{"formula": "Al2AsGa2Sb3", "sg": "Fmm2", "xc": "DFT (PBE)", "density [g/cm³]": 4.642, "mean distance to the nearest neighbour [Å]": 2.578, "lattice constant a [Å]": 8.627, "lattice constant b [Å]": 8.632, "lattice constant c [Å]": 12.18, "mean distance from As to its 4 nearest neighbours [Å]": 2.518}
{"formula": "Pt4S8SeSn4Te7", "sg": "P3m1", "xc": "PBE+D3(BJ)", "density [g/cm³]": 7.560, "mean distance to the nearest neighbour [Å]": 2.639, "lattice constant a [Å]": 7.735, "lattice constant c [Å]": 10.53, "mean distance from Se to its 3 nearest neighbours [Å]": 2.508, "mean distance from Te to its 3 nearest neighbours [Å]": 2.781}
{"formula": "Al2As4GaP2Sb3", "sg": "Cm", "xc": "DFT (PBEsol)", "density [g/cm³]": 4.991, "mean distance to the nearest neighbour [Å]": 2.484, "lattice constant a [Å]": 15.28, "lattice constant b [Å]": 4.000, "lattice constant c [Å]": 9.720, "β of the conventional cell [°]": 107.7}
{"formula": "HfNbO8TiV", "sg": "Pmmm", "xc": "DFT (PBEsol)", "density [g/cm³]": 6.226, "mean distance to the nearest neighbour [Å]": 1.974, "lattice constant a [Å]": 3.036, "lattice constant b [Å]": 6.603, "lattice constant c [Å]": 6.628, "mean distance from Nb to its 6 nearest neighbours [Å]": 2.006}
{"formula": "MgZn5GaAl3O12", "sg": "Cm", "xc": "DFT (PBE)", "density [g/cm³]": 4.754, "mean distance to the nearest neighbour [Å]": 1.946, "lattice constant a [Å]": 27.99, "lattice constant b [Å]": 3.170, "lattice constant c [Å]": 5.477, "β of the conventional cell [°]": 93.78}
{"formula": "GeO8SiSn2", "sg": "Immm", "xc": "DFT (PBE)", "density [g/cm³]": 6.040, "mean distance to the nearest neighbour [Å]": 1.881, "lattice constant a [Å]": 6.068, "lattice constant b [Å]": 6.433, "lattice constant c [Å]": 6.566, "mean distance from Ge to its 6 nearest neighbours [Å]": 1.945}
{"formula": "aluminum gallium arsenide Al2GaAs3", "sg": "Cmc21", "xc": "DFT (PBE)", "density [g/cm³]": 4.093, "mean distance to the nearest neighbour [Å]": 2.478, "lattice constant a [Å]": 12.13, "lattice constant b [Å]": 7.003, "lattice constant c [Å]": 6.654, "mean distance from Ga to its 4 nearest neighbours [Å]": 2.489}
{"formula": "AsIn6P4Sb", "sg": "Cm", "xc": "r2SCAN meta-GGA", "density [g/cm³]": 5.061, "mean distance to the nearest neighbour [Å]": 2.585, "lattice constant a [Å]": 7.402, "lattice constant b [Å]": 12.83, "lattice constant c [Å]": 7.401, "β of the conventional cell [°]": 109.5}
{"formula": "zinc-blende AsGa", "sg": "F-43m", "xc": "DFT (PBEsol)", "remark": "doubtful", "density [g/cm³]": 5.214, "measured": "density = 5.32 g/cm³ (zincblende, 300 K)"}
{"formula": "Li2TaNbO6", "sg": "R3", "xc": "DFT (PBE)", "density [g/cm³]": 5.868, "mean distance to the nearest neighbour [Å]": 1.938, "lattice constant a [Å]": 5.190, "lattice constant c [Å]": 13.96, "mean distance from Nb to its 3 nearest neighbours [Å]": 1.900, "mean distance from Ta to its 3 nearest neighbours [Å]": 1.907}
{"formula": "otavite (CCdO3)", "xc": "DFT (PBEsol)", "density [g/cm³]": 4.983, "mean distance to the nearest neighbour [Å]": 1.495, "lattice constant a [Å]": 4.960, "lattice constant c [Å]": 16.18, "mean distance from Cd to its 6 nearest neighbours [Å]": 2.297, "measured": "density = 5.03 g/cm³ (otavite), a = 4.93, c = 16.27 Å (G0_2 (calcite type))"}
{"formula": "CoAu3 intermetallic", "sg": "Pm-3m", "xc": "DFT (PBEsol)", "remark": "not the ground state", "density [g/cm³]": 17.33, "mean distance to the nearest neighbour [Å]": 2.803, "lattice constant a [Å]": 3.964, "mean distance from Au to its 12 nearest neighbours [Å]": 2.803, "mean distance from Co to its 12 nearest neighbours [Å]": 2.803}